crystal  space group  case  theory  remark  ²⁷Al Fermi contact coupling A_iso [MHz]  ²⁷Al anisotropic hyperfine constant b (A∥ = a + 2b) [MHz]
wurtzite AlN  P63mc  Li on Al's site next to a vacancy of N, charge 0, spin 1/2, about Cs symmetry, nucleus: Al with 4 N at 1.88 to 1.91 Å, 3.0 Å from the atom with the most spin, mean of 2 alike  DD-PBE0 on HSE06 geometries  the isotropic part lacks core polarization  6.67  0.49